DFT results

| formula | space group | functional | absorption of a small sphere in water (400 to 700 nm) [μm²/μm³] | absorption of a small sphere in water (700 to 1350 nm) [μm²/μm³] |
|---|---|---|---|---|
| Nb2 Rh9 Ti1 | P4/mmm | r2SCAN meta-GGA | 5.8 | 2.7 |
| Ca2 Ga3 Mg1 Pd4 | P-4m2 | r2SCAN meta-GGA | 31 | 4.1 |
| Nb2Pd5Pt5 | C2/m | r2SCAN meta-GGA | 8.2 | 2.8 |
| Pt3In | I4/mmm | r2SCAN meta-GGA | 14 | 3.1 |
| In1 Rh5 Y4 | P4/mmm | r2SCAN meta-GGA | 21 | 6.9 |
| Ir1 La1 Sn2 | Cmcm | r2SCAN meta-GGA | 17 | 8.3 |
| As1 Ca3 Pt8 | R3m | r2SCAN meta-GGA | 16 | 5.4 |
| Al9 Cu2 Sr1 | I41/amd | r2SCAN meta-GGA | 8.6 | 1.9 |
| Bi1 Ni1 Ti1 | Pmma | r2SCAN+rVV10 | 12 | 4.6 |
| Nb1 W3 | Fm-3m | r2SCAN meta-GGA | 12 | 4.2 |
| Sc4ZrIn | Pmmm | r2SCAN meta-GGA | 19 | 5.3 |
| Fe3 Ge2 | P-6m2 | r2SCAN meta-GGA | 17 | 5.2 |